DFT results

The Sn–Mg complex (Sn_{C}–Mg_{C}) in diamond (carbon) (charge -1, spin 1/2, about C1 symmetry, nucleus: C with 3 C at 1.49 to 1.53 Å and 1 Mg at 2.00 Å, 2.14 Å from the atom with the most spin) was studied in HSE06 hybrid DFT, where its smallest-magnitude principal component of the carbon-13 HFC tensor equals 139 MHz, its intermediate-magnitude principal value of the ¹³C hyperfine tensor equals 140 MHz, its ¹³C hyperfine principal value A_zz (largest in magnitude) equals 246 MHz and its core contribution to A_iso(¹³C) equals -41.0 MHz.

Within HSE06 hybrid DFT, the Mg–Be complex (Mg_{Si}–Be_{Si}) in 4H-silicon carbide (space group P63mc) (4H polytype, charge -1, spin 1/2, on the hexagonal site of Si and the hexagonal site of Si, about C1 symmetry, nucleus: C with 3 Si at 1.86 to 1.91 Å, 5.5 Å from the atom with the most spin) (remark: may be spin-contaminated) is found to have a smallest-magnitude principal component of the carbon-13 HFC tensor of -17.5 MHz, an intermediate-magnitude principal value of the ¹³C hyperfine tensor of -18.0 MHz, a ¹³C hyperfine principal value A_zz (largest in magnitude) of -87.8 MHz and a core contribution to A_iso(¹³C) of 26.7 MHz.